First-principles data

With rVV10, we obtain for P substituting for S (site 1 of 5) in Pb4Sn2S5Se [Pm] (1 in 20) a computed gap between the highest occupied and lowest unoccupied levels of 0.000 eV.
Calculations on a neutral Sr interstitial in Pd4SrSi [Pmma, no. 51] (24-atom cell) with r2SCAN meta-GGA yield a max. displacement of host atoms of 3.319 Å.